Computed values

## Hf2NbIn in No. 63, spin-orbit: if heavy
the Boltzmann equation for a metal (r2SCAN, scaled by Ziman's formula, with PBEsol's spin-orbit correction) results
electrical resistivity due to phonon scattering at 77 K in the Ziman approximation, using r2SCAN with any correction for spin-orbit interaction: 16.53 μΩ-cm

## HfSb in P213
the Boltzmann equation for a metal (r2SCAN, scaled by Ziman's formula, with PBEsol's spin-orbit correction) results
electrical resistivity due to phonon scattering at 77 K in the Ziman approximation, using r2SCAN with any correction for spin-orbit interaction: 4.20 μΩ-cm

## AuZnGa in No. 216
the Boltzmann equation for a metal (r2SCAN, scaled by Ziman's formula, with PBEsol's spin-orbit correction) results
electrical resistivity due to phonon scattering at 77 K in the Ziman approximation, using r2SCAN with any correction for spin-orbit interaction: 2.05 μΩ-cm

## Hf2AlGe3 in No. 38
the Boltzmann equation for a metal (r2SCAN, scaled by Ziman's formula, with PBEsol's spin-orbit correction) results
electrical resistivity due to phonon scattering at 77 K in the Ziman approximation, using r2SCAN with any correction for spin-orbit interaction: 3.02 μΩ-cm

## Sc3Te2S2 in C2/m
the Boltzmann equation for a metal (r2SCAN, scaled by Ziman's formula, with PBEsol's spin-orbit correction) results
electrical resistivity due to phonon scattering at 77 K in the Ziman approximation, using r2SCAN with any correction for spin-orbit interaction: 5.64 μΩ-cm

## LaPt3Si in No. 99
the Boltzmann equation for a metal (r2SCAN, scaled by Ziman's formula, with PBEsol's spin-orbit correction) results
electrical resistivity due to phonon scattering at 77 K in the Ziman approximation, using r2SCAN with any correction for spin-orbit interaction: 7.05 μΩ-cm

## Sr2PtGa in R3m
the Boltzmann equation for a metal (r2SCAN, scaled by Ziman's formula, with PBEsol's spin-orbit correction) results
electrical resistivity due to phonon scattering at 77 K in the Ziman approximation, using r2SCAN with any correction for spin-orbit interaction: 5.77 μΩ-cm

## Zr5CSb3 in No. 193
the Boltzmann equation for a metal (r2SCAN, scaled by Ziman's formula, with PBEsol's spin-orbit correction) results
electrical resistivity due to phonon scattering at 77 K in the Ziman approximation, using r2SCAN with any correction for spin-orbit interaction: 28.11 μΩ-cm

## Zr4AuIn3 in No. 123
the Boltzmann equation for a metal (r2SCAN, scaled by Ziman's formula, with PBEsol's spin-orbit correction) results
electrical resistivity due to phonon scattering at 77 K in the Ziman approximation, using r2SCAN with any correction for spin-orbit interaction: 4.96 μΩ-cm

## Ti2AsTe2 in No. 166
the Boltzmann equation for a metal (r2SCAN, scaled by Ziman's formula, with PBEsol's spin-orbit correction) results
electrical resistivity due to phonon scattering at 77 K in the Ziman approximation, using r2SCAN with any correction for spin-orbit interaction: 8.09 μΩ-cm

## Nb3W in No. 225
the Boltzmann equation for a metal (r2SCAN, scaled by Ziman's formula, with PBEsol's spin-orbit correction) results
electrical resistivity due to phonon scattering at 77 K in the Ziman approximation, using r2SCAN with any correction for spin-orbit interaction: 1.76 μΩ-cm

## BaPt2SnBi in No. 11
the Boltzmann equation for a metal (r2SCAN, scaled by Ziman's formula, with PBEsol's spin-orbit correction) results
electrical resistivity due to phonon scattering at 77 K in the Ziman approximation, using r2SCAN with any correction for spin-orbit interaction: 15.08 μΩ-cm